First-principles data

PBE+D3(BJ) predicts that NbW3S8 (space group P-6m2) (external pressure of 1.5 GPa) (remark: doubtful) has a density of states within about 0.4 eV of the Fermi level of 0.186 states/eV per atom.
PBE+D3(BJ) gives VSeTe (space group P3m1) a density of states within about 0.4 eV of the Fermi level of 0.601 states/eV per atom, a spin polarisation near the Fermi level of -23.85 % and a largest spin moment on one atom of 0.804 μB.
r2SCAN+rVV10 gives Ta2V2GeSi7 (space group Imm2) a density of states within about 0.4 eV of the Fermi level of 0.337 states/eV per atom.
PBEsol gives MnFe3Ni3Co (space group Pmm2) a density of states within about 0.4 eV of the Fermi level of 1.204 states/eV per atom, a spin polarisation near the Fermi level of -30.63 % and a largest spin moment on one atom of 2.852 μB.
PBE predicts that HfZrTi2N4 (space group F222) has a density of states within about 0.4 eV of the Fermi level of 0.411 states/eV per atom.
PW91 predicts that Mn2ZnCuIn8 (space group P422) has a density of states within about 0.4 eV of the Fermi level of 0.540 states/eV per atom, a spin polarisation near the Fermi level of -1.90 % and a largest spin moment on one atom of 3.498 μB.
LDA predicts that Al6N5Sb (space group P3m1) (remark: doubtful) has a density of states within about 0.4 eV of the Fermi level of 0.106 states/eV per atom.
PBEsol gives HfRe2 (space group P63/mmc) a density of states within about 0.4 eV of the Fermi level of 0.853 states/eV per atom.
r2SCAN predicts that Nd2MnO4 (space group Fmmm) (remark: doubtful: the average over energy may be far from the value at the Fermi level itself, and can even change the other way) has a density of states within about 0.4 eV of the Fermi level of 0.470 states/eV per atom.
WC gives CdMnSe2 (space group R-3m) (+1.5% uniaxial deformation along [0001]) a density of states within about 0.4 eV of the Fermi level of 0.175 states/eV per atom and a largest spin moment on one atom of 4.296 μB.
PBEsol gives Ti4S3Se5 (space group P3m1) a density of states within about 0.4 eV of the Fermi level of 0.304 states/eV per atom.
r2SCAN+rVV10 predicts that MoCu5 (space group R-3c) has a density of states within about 0.4 eV of the Fermi level of 0.735 states/eV per atom.